{"compound": "germanium", "system": "substitutional sulfur impurity adjacent to a substitutional phosphorus impurity (S_Ge–P_Ge), at the measured lattice, charge +1, C3v symmetry, local vibrational mode: the highest of 2, 2-fold degenerate", "method": "r2SCAN", "wave number within the harmonic approximation [cm^-1]": 357, "ω_harm (64-site cell, 1 k-point) [cm^-1]": 353}
{"compound": "CuAu-type In0.5Ga0.5As", "system": "gallium monovacancy adjacent to silicon at the indium position (V_Ga–Si_In), In and Ga in alternate (001) planes (the real alloy is mostly random), charge -2, C1 symmetry, local vibrational mode: the highest of 3", "method": "r2SCAN", "wave number within the harmonic approximation [cm^-1]": 376, "ω_harm (64-site cell, 1 k-point) [cm^-1]": 384, "harmonic wavenumber for ²⁸Si → ³⁰Si isotopic substitution at the Si atom of the defect [cm^-1]": 365}
{"compound": "amorphous SiO2 with 4.1 OH per nm²", "system": "band of the Si-O stretch of O bonded to Hf and Si (mixed with the bend of OH bonded to Si; 2 modes per cell) at the reacting site before the step O-H* + O-Hf(NEtMe)3* → (O)2Hf(NEtMe)2* + HNEtMe (earlier: Hf(NEtMe)4 binds at O-H and loses NEtMe as HNEtMe), 1.5 nm² cell", "method": "r2SCAN+rVV10", "remark": "such values missed their lab check in r2SCAN+rVV10; one small patch, and a learned potential made the glass", "intensity-weighted centroid of the harmonic frequencies [cm^-1]": 984, "harmonic frequency with H replaced by D [cm^-1]": 895}
{"compound": "Si(001)-2×1 surface without adsorbates", "system": "band of the As-H stretch of AsH2 bonded to Si (the higher in wavenumber of 2 such; one mode per cell) at the reacting site after the step AsH3(g) → AsH2* + H* (at the two atoms of one dimer (bare Si and bare Sn)), 2.4 nm² cell", "method": "r2SCAN+rVV10", "remark": "the product may have lower forms", "wave number (harmonic) [cm^-1]": 2148, "Morse-corrected vibrational frequency [cm^-1]": 2069, "harmonic frequency with H replaced by D [cm^-1]": 1529}
{"compound": "OH-terminated amorphous InGaZnO4 (6.9 OH nm⁻²)", "system": "gain peak (mostly the O-H stretch of OH bonded to Ga and Si) in the infrared difference spectrum (after less before, reacting groups only, field normal to the surface, 20 cm-1 line width) of the step O-SiH2(NHtBu)* + H2O → O-SiH2(OH)* + tBuNH2 (earlier: SiH2(NHtBu)2 binds at O-H and loses NHtBu as tBuNH2), 1.2 nm² cell", "method": "r2SCAN+rVV10", "remark": "such values missed their lab check in r2SCAN+rVV10; one small patch, and a learned potential made the glass; the product may have lower forms", "wave number (harmonic) [cm^-1]": 3686}
{"compound": "gallium arsenide", "system": "arsenic monovacancy adjacent to silicon at the gallium position (V_As–Si_Ga), charge 0, Cs symmetry, local vibrational mode: the highest of 3", "method": "HSE06 at r2SCAN's lattice", "ω_harm (64-site cell, 1 k-point) [cm^-1]": 333}
{"compound": "clean Ir(111)", "system": "band of the Ge-H stretch of GeH3 bonded to Ir (2 modes per cell) at the reacting site after the step GeH4 → GeH3* + H*, 1.0 nm² cell", "method": "r2SCAN+rVV10", "remark": "such values missed their lab check in r2SCAN+rVV10; the product may have lower forms", "intensity-weighted centroid of the harmonic frequencies [cm^-1]": 2083, "Morse-corrected vibrational frequency [cm^-1]": 2001, "harmonic frequency with H replaced by D [cm^-1]": 1481}
{"compound": "hexagonal lanthana", "space_group": "P-3m1, #164", "system": "lanthanum monovacancy adjacent to silicon at the lanthanum position (V_La–Si_La), charge -2, C1 but nearly Cs symmetry, local vibrational mode: the highest of 5, mainly a stretch of O-Si", "method": "r2SCAN", "remark": "its lab check passed, but had no case like this", "wave number within the harmonic approximation [cm^-1]": 874, "harmonic wavenumber for ²⁸Si → ³⁰Si isotopic substitution at the Si atom of the defect [cm^-1]": 861, "harmonic wavenumber after ¹⁶O → ¹⁸O isotopic substitution of one oxygen atom 1.64 Å from the defect's silicon [cm^-1]": 861}